## zirconium titanium palladium silicide ZrTiPd₂Si₂ (space group #115), P4̄m2 ordering, 67% unlike pairs
PET-OMat-S (machine-learned potential) results
volume: 18.4 Å³/atom